DFT results

With N12-SX, we obtain for Na₂CdSTe(11-20) surface in P3m1, No. 156 (4.6 Å film) an electron affinity of 1.90 eV. With WC+SOC, we obtain for titanium-site indium in MAX-phase Ti₂GaN (25% In) an electronic density of states near the Fermi level (within about 0.4 eV) of 0.409 states/eV per atom. Calculations on Ag₆SnSb in P4/mmm, No. 123 with r2SCAN+SOC yield an electronic density of states near the Fermi level (within about 0.4 eV) of 0.268 states/eV per atom. Calculations on Cd substituting for Mg in MgPt3 in Cmmm (1 in 8) with HSE06 yield an energy of substitution of 1.35 eV. Calculations on Pt₅Zn(101) surface in P4/mmm, No. 123 (10.7 Å film) with r2SCAN+SOC yield an E_vac − E_F of 5.05 eV. Calculations on Cd₅HgS₄Se₂ in P3m1, No. 156 with HSE06 yield a calculated largest eigenvalue gap in the neighborhood of the Fermi level of 1.293 eV and a calculated energy separation between the highest filled and lowest empty states of 1.293 eV. With r²SCAN, we obtain for aluminum-site gold in rhombohedral perovskite BiAlO₃ (1 in 8) an energy of substitution of 10.46 eV. With HSE06, we obtain for LuSeO₃F(010) surface in P2₁/m, No. 11 (13.8 Å film) (remark: doubtful: the cells may differ in a second way, such as a distortion that only some of them made, so their differences needn't come from the stated change) a γ_surf of 0.43 J m-2. Calculations on Fe substituting for Sn in Ni3Sn in P63/mmc (1 in 6) with r²SCAN yield an energy of substitution of 0.75 eV. Calculations on a neutral iron-on-palladium antisite in Fe₆PtPd in P4/mmm, No. 123 (32-atom cell) with PBEsol yield an electronic density of states near the Fermi level (within about 0.4 eV) of 1.237 states/eV per atom, a spin polarization around the Fermi energy of -34.42 %, a net spin magnetization integrated over the cell of 67.72 μ_B and a largest local magnetic moment (spin contribution) of 2.670 μ_B. With LDA, we obtain for cesium lead iodide dibromide in Cmc2₁, No. 36 a formation enthalpy of -1.48 eV atom⁻¹. With optB88-vdW, we obtain for Au substituting for Nb in C15 NbCr2 in Fd-3m (1 in 8) an energy of substitution of 0.50 eV.